DFT results

fluorine incorporated in place of oxygen in a low-density amorphous InGaZnO4 network (mass density 5.24 g/cm³), first shell of the O site before the defect is introduced: Zn at 2.00 Å, In at 2.04 and 2.05 Å
functional: HISS
remark: a learned potential made the glass; not checked against measurements; one site in one model
Fermi level, counted upwards from the conduction band minimum, at which the ion takes two electrons and parts into a neutral O vacancy and a distant ion (charge +1): 0.06 eV

Pt5 cluster adsorbed on clean TiC(100), most stable horizontal arrangement
functional: r2SCAN+rVV10
r_min(Pt-Pt) within the cluster: 2.64 Å
d_min to surface C: 1.93 Å
net Bader charge of the cluster: -1.60 e
net spin magnetisation of the cluster by Hirshfeld partitioning: 0.4 Bohr magnetons
cluster–support adhesion energy, E_adh (gas-phase cluster fixed in the adsorbed geometry as reference, positive for binding): 15.30 eV

c-boron nitride, Ni_{B} defect, charge +1, spin 1, about Cs symmetry, nucleus: N with 3 B at 1.53 to 1.55 Å and 1 Ni at 1.77 Å, 1.77 Å from the atom with the most spin
functional: r2SCAN on HSE06 geometries
¹⁴N quadrupole coupling constant e²qQ/h: 0.39 MHz
local spin population from Voronoi analysis: 0.257 electrons

clean wurtzite ZnO(10-10) slab, ordered monolayer of the carboxylic acid C5H10O2 (R-COOH → RCOO* + H*, R = butyl, H* on a surface anion), molecular coverage 4.47 nm⁻², 3 per periodic cell
functional: BEEF-vdW on rev-vdW-DF2 geometries
remark: this kind of calculation missed its lab check; such changes were mostly too negative
WF shift vs. uncoated substrate (flat-band vacuum-level step): -0.47 eV

OH-terminated α-cristobalite SiO2(101) with 4.9 single Si-OH groups per nm², band of the O-C stretch of CH3 bonded to O (the 3rd highest in wavenumber of 3 such; one mode per cell) at the reacting site after the step O-H* + Hf(OMe)4 → O-Hf(OMe)3* + MeOH, 1.6 nm² surface cell
functional: rev-vdW-DF2
remark: the product may have lower forms
mean bond length ⟨r⟩ of the stretching bonds: 1.431 Å

vapor-phase conversion of ZrF4 and BCl3 into ZrClF3 and BCl2F by exchange of ligands
functional: ωB97X-D3(BJ)
reacting Zr-F bond length in reactant 1: 1.90 Å
BO_Mayer(Zr–F) of the reacting bond in reactant 1: 0.92
Hirshfeld stockholder charge of the first reactant's zirconium atom: 1.06 e
R_B–Cl (reacting bond in reactant 2): 1.74 Å
MBO(B–Cl) for the reacting bond in the second reactant: 1.33
Hirshfeld charge on B in the second reactant: 0.16 e

bare CoSi2(111), ending in a Si-Co-Si trilayer, ordered monolayer of the carboxylic acid C19H38O2 (R-COOH → RCOO* + ½ H2, R = octadecyl), 5.47 molecules per nm², 2 per cell
functional: rev-vdW-DF2
number of gauche torsions along the tails, N_g: 0 per cell
average number of bonds anchoring the adsorbate to the surface: 2 per molecule
average O–Si bond length (molecule–surface): 1.77 Å
average O–Co bond length (molecule–surface): 2.12 Å

the gas-phase dissociative ionization e⁻ + RhCp(NCMe) → Rh(NCMe)⁺ (rearranged) + Cp + 2 e⁻, NCMe: acetonitrile
functional: B2GP-PLYP-D3(BJ)//ωB97X-D3(BJ)
remark: not checked against measurements
minimum energy thermochemically required for the reaction at 0 K: 10.12 eV

solid Os(C17H29)(CO)2H (C17H29 has SMILES CC(C)c1c[c-](C(C)C)c(C(C)C)c1C(C)C), molecular crystal, space group C2/c, 4 formula units per primitive cell, hypothetical packing copied from the Ru analogue, an ordered model of a disordered crystal
functional: rev-vdW-DF2
average Os-C bond distance: 2.176 Å
closest intermolecular O···H contact: 2.47 Å
min. intermol. H-H dist.: 2.24 Å
closest intermolecular C···H contact: 2.90 Å

amorphous In-Ga-Zn oxide (In:Ga:Zn = 2:3:1), O atom (neighbours In at 2.02 Å (which has 4 O), In at 2.08 Å (6 O), In at 2.18 Å (6 O)), defect-free, quenched sample 4, 1 eV broadening, energy scale calibrated to ZnO's measured peak
functional: r2SCAN with a full core hole
remark: such values missed their lab check; a learned potential made the glass
O K-edge XANES onset energy at σ = 0.25 Mb: 531.01 eV
center of gravity of the O K-edge absorption from 528 to 548 eV: 538.42 eV
X-ray absorption peak energy E_p (O K edge, 1st of 4 peaks): 533.1 eV
position of the 2nd of 4 oxygen K-edge absorption peaks: 537.7 eV
energy of the 3rd of 4 absorption maxima at the oxygen K edge: 540.3 eV
energy position of peak 4 of 4 in the O K-edge X-ray absorption near-edge structure: 545.1 eV

ordered Hf0.5Zr0.5O2 (space group Pc, #7), F_{O}-Al_{Zr} complex, polar orthorhombic phase, Hf and Zr in alternate (001) planes, charge -1, spin 1/2, on the O site with 1 Hf and 2 Zr at a mean 2.11 Å, about C1 symmetry, nucleus: Zr with 6 O at 2.08 to 2.44 Å and 1 F at 2.47 Å, with the most spin
functional: hybrid DFT (HSE06)
remark: hardly checked against measurements for such a metal; much of the isotropic part may be the PAW potential's error; the isotropic part is numerically unsure by about 3 MHz; the orbital term is left out, and may be large; the isotropic part lacks core polarization
⁹¹Zr Fermi contact term A_iso: 61.2 MHz

the reaction Rh(acac)(cod)* → Rh(cod)* + acac* on Rh(111) precovered with 10.2 Si per nm², 1.57 nm² cell, acac: acetylacetonate, cod: 1,5-cyclooctadiene
functional: harmonic transition-state theory on r2SCAN+rVV10//rev-vdW-DF2
remark: the same calculation in rev-vdW-DF2 missed its lab check on clean surfaces' barriers; a bond is so stretched that an adsorbate may be little more than its pieces; an adsorbed state may be short-lived; only an estimate, as no saddle converged; the slab's lower magnetic state isn't used; may be too fast, as any rise to the separated fragments isn't counted
log10 k_fwd (s⁻¹) at 200 °C: 9.3
log10 k_fwd (s⁻¹) at 300 °C: 9.9
log10 k_fwd (s⁻¹) at 400 °C: 10.3